Calculated properties

- CdCl2 (R-3m): PBE+D3(BJ) lattice constant a 3.858 Å, c-axis length 17.46 Å, density 4.057 g cm⁻³, nearest-neighbor distance averaged over all atoms 2.655 Å; vs observed: a = 3.854, c = 17.46 Å (hexagonal), density 4.05 g/cm³ (given as relative density)